First-principles data

crystal, system, theory, result
clean Mo(110) surface, "reaction MoO2Cl2 → MoO2Cl* + Cl* at a full inhibitor layer of HCOOH (bound by HCOOH → CHO2* + ½ H2; 7.2 per nm²), less one molecule per cell,, 1.54 nm² of surface per supercell", r2SCAN+rVV10, Bader partial charge on the reacting Cl atom in the transition-state structure -0.63 e
Cl-covered W(110) (0.9 Cl atoms per nm² on the terrace), "etch step *WOCl2 + *Cl → WOCl3(g) (the W is an adatom, and takes Cl from the terrace), periodic surface cell, 1.13 nm² in area", r2SCAN+rVV10, net Bader charge on the reacting Cl atom at the saddle point -0.62 e